Formula & Symmetry & Case & Theory & Remark & Result \\
\hline
SrSnO3 & Imma & -1.5% biaxial strain in the (001) plane & PET-OMat-S (machine-learned potential) & - & lowest zone-centre optic mode frequency (negative when imaginary) 79.76 cm^-1 \\
AlInLuO$_{6}$Sc & R3 & - & SevenNet-0 (machine-learned potential) & - & lowest zone-centre optic mode frequency (negative when imaginary) 105.3 cm^-1 \\
O$_{8}$OsP$_{2}$Ta & I$\bar{4}$ & - & SevenNet-0 (machine-learned potential) & - & lowest zone-centre optic mode frequency (negative when imaginary) -59.03 cm^-1 \\
ordered Sn$_{0.6}$Ge$_{0.2}$Si$_{0.2}$ & R3m & - & PET-OMat-S (machine-learned potential) & - & lowest zone-centre optic mode frequency (negative when imaginary) 29.44 cm^-1 \\
Cu$_{2}$Na & Fd$\bar{3}$m & - & PBEsol & - & lowest zone-centre optic mode frequency (negative when imaginary) 122.0 cm^-1 \\
ordered AlP$_{0.5}$As$_{0.5}$ & Pmn2$_{1}$ & - & GFN1-xTB (tight binding) & - & lowest zone-centre optic mode frequency (negative when imaginary) 55.30 cm^-1 \\
TaNbW2As8 & Cm & - & PET-MAD-S 1.6 (machine-learned potential) & - & lowest zone-centre optic mode frequency (negative when imaginary) 70.69 cm^-1 \\
Ca$_{2}$LiO$_{6}$Os & Fm$\bar{3}$m & - & MACE-MPA-0 (machine-learned potential) & - & lowest zone-centre optic mode frequency (negative when imaginary) -199.5 cm^-1 \\
Na$_{4}$O$_{9}$P$_{2}$Ti & Cmme & +1% [001] uniaxial strain & PBEsol & - & lowest zone-centre optic mode frequency (negative when imaginary) -91.81 cm^-1 \\
ordered Ge$_{0.75}$Si$_{0.25}$ & R3m & biaxially strained by -2.25% in the (0001) plane, cell otherwise fixed & PBEsol & - & lowest zone-centre optic mode frequency (negative when imaginary) 63.95 cm^-1 \\
C$_{2}$HfSi & P3m1 & - & PET-OMat-S (machine-learned potential) & - & lowest zone-centre optic mode frequency (negative when imaginary) 150.9 cm^-1 \\
GeSiC2 & P3m1 & +3.6% biaxial strain in the (11-20) plane & PBE & - & lowest zone-centre optic mode frequency (negative when imaginary) 203.1 cm^-1 \\
ClNSnSr & R3m & - & PET-MAD-S 1.6 (machine-learned potential) & - & lowest zone-centre optic mode frequency (negative when imaginary) 65.13 cm^-1 \\
ordered TaSi$_{1.5}$Ge$_{0.5}$ & Amm2 & - & PET-OMAD-S (machine-learned potential) & - & lowest zone-centre optic mode frequency (negative when imaginary) 125.8 cm^-1 \\
Pt4Mn3Al & Im-3m & - & MACE-MPA-0 (machine-learned potential) & not the ground state & lowest zone-centre optic mode frequency (negative when imaginary) 34.65 cm^-1 \\
AgIn & C2/m & - & PBEsol & - & lowest zone-centre optic mode frequency (negative when imaginary) 66.14 cm^-1 \\
As$_{3}$N$_{5}$ & Imm2 & - & PET-OMat-S (machine-learned potential) & - & lowest zone-centre optic mode frequency (negative when imaginary) 134.7 cm^-1 \\
MnBi (manganese bismuth) & P6$_{3}$/mmc & - & PET-OMat-S (machine-learned potential) & - & lowest zone-centre optic mode frequency (negative when imaginary) 83.73 cm^-1 \\
BN (boron nitride) & Fmm2 & +1.5% biaxial strain parallel to (010) & LDA & - & lowest zone-centre optic mode frequency (negative when imaginary) 738.7 cm^-1 \\
rutile (titanium dioxide) & - & +1.5% biaxial strain parallel to (001) & PBEsol & doubtful & lowest zone-centre optic mode frequency (negative when imaginary) 49.77 cm^-1 \\
BiSbS3 & R3m & - & PET-OMat-S+D3(BJ) (machine-learned potential) & - & lowest zone-centre optic mode frequency (negative when imaginary) 47.00 cm^-1 \\
Li4AsH & I41/a & -1.5% uniaxial strain along [001] & PBEsol & - & lowest zone-centre optic mode frequency (negative when imaginary) 78.59 cm^-1; orientationally averaged electronic relative permittivity ε$_{r}$,∞ 7.442; mean long-wavelength refractive index 2.728 \\
SSeW & P$\bar{6}$m2 & -2.4% biaxial strain parallel to (0001) & PBE+D3(BJ) & - & lowest zone-centre optic mode frequency (negative when imaginary) 20.62 cm^-1 \\
ordered In$_{0.5}$Ga$_{0.5}$N & P3m1 & - & vdW-DF & - & lowest zone-centre optic mode frequency (negative when imaginary) 96.71 cm^-1 \\